First-principles data

RPBE ΔSCF on r2SCAN+rVV10 geometries gives a W atom (in ClOW; bonded to O and Cl, and to 3 W of the surface) of reacted WOCl4 (split into ClOW (on W) and 3 × Cl (on W)) on clean W(110) (surface concentration Γ = 0.88 nm⁻²) (remark: its lab check passed, but had no case like this; other products may be lower; less sure for a transition metal in a compound) a W 4f7/2 core-level binding energy relative to EF (calibrated against one experimental peak) of 31.49 eV and a binding energy offset of the tungsten 4f7/2 photoemission peak from the substrate's own peak of 0.10 eV.